Calculated properties

PBE+U predicts that the (001) 2-manganese tetraphosphide surface (9.8 Å thick film) (remark: doubtful: it includes the strain energy of another functional's geometry) has a surface formation energy of 1.5 J m⁻².
DFT (PBEsol) gives the (110) Li2PtSb surface in F-43m, #216 (4.5 Å thick film) (remark: doubtful: it includes the strain energy of another functional's geometry) a surface formation energy of 0.8 J m⁻².
Stillinger-Weber (force field) gives the (11-20) surface of HgZnTe2 in R3m (11.3 Å film) a surface formation energy of 0.5 J m⁻².
DFT-LDA predicts that the (100) Ge3Si2C surface in Imm2, #44 (5.5 Å thick film) has a surface formation energy of 1.3 J m⁻².
DFT (PBEsol) predicts that the (001) surface of In2WO6 in P42/mnm (19.3 Å film) (remark: doubtful: it includes the strain energy of another functional's geometry) has a surface formation energy of 1.2 J m⁻².
DFT-LDA predicts that the (110) surface of zinc-blende InSb in F-43m (13.7 Å film) has a surface formation energy of 0.5 J m⁻².
PET-OMat-S (machine-learned potential) gives the (010) surface of Ni2GeSi in P21/m (10.1 Å film) a surface formation energy of 1.5 J m⁻².
DFT (PBE) predicts that the (010) NaLaAg2Zn2 surface in Cm, #8 (7.0 Å thick film) (remark: doubtful: it includes the strain energy of another functional's geometry) has a surface formation energy of 0.9 J m⁻².
DFT (PBE) gives the (11-20) surface of Pt2NiCuAl5 in P3m1 (6.1 Å film) (remark: doubtful: it includes the strain energy of another functional's geometry) a surface formation energy of 1.4 J m⁻².
PET-MAD-S 1.6+D3(BJ) (machine-learned potential) gives the (10-10) surface of Li2ZrF6 in P-31m (8.6 Å film) a surface formation energy of 0.5 J m⁻².
PET-MAD-S 1.6 (machine-learned potential) gives the (10-10) Mg5Pb surface in P-62m, #189 (19.3 Å thick film) a surface formation energy of 0.8 J m⁻².
DFT (PBE) gives the (101) ThCr2Si2-type SrCo2P2 surface (7.1 Å thick film) (remark: doubtful: it includes the strain energy of another functional's geometry) a surface formation energy of 1.1 J m⁻².